Crystal & Symmetry & Functional & Result \\
\hline
AlGaTe5 & I-4 & r2SCAN & low-frequency dielectric constant 20 \\
Si2Te3S & Cm & r2SCAN+D3(BJ) & density ρ 3.945 g/cm³; average nearest-neighbor distance 2.335 Å; cell length a 11.76 Å; length of lattice vector b 6.165 Å; lattice parameter c 6.461 Å; angle between the a and c axes of the conventional cell 122.1 degrees \\
RbLuTe2 & P63/mmc & r2SCAN & theoretical E_gap 1.8 eV \\
Cu2In2Te3S & C2 & PBEsol & density ρ 5.910 g/cm³; average nearest-neighbor distance 2.442 Å; cell length a 13.43 Å; length of lattice vector b 5.998 Å; lattice parameter c 6.016 Å; angle between the a and c axes of the conventional cell 116.5 degrees \\